First-principles data

Formula	Case	Method	Remark	ΔE with respect to the energetically preferred structure of site symmetry 2 [eV]	Mean bond distance between the tungsten atom and its first neighbours [Å]	Distance from W to its closest neighboring atom [Å]	Length of the longest bond between tungsten and its nearest neighbours [Å]	W offset from the regular lattice position [Å]
Zn2SnO4 (P4122), with 12.5% of Zn replaced by W (3.1 × 10^21 cm^-3)	periodic array of neutral dopants, site beside 6 O, at the undoped r2SCAN lattice, a competing form, site symmetry 1	r²SCAN	not checked against measurements	0.49	2.131	1.810	2.397	0.31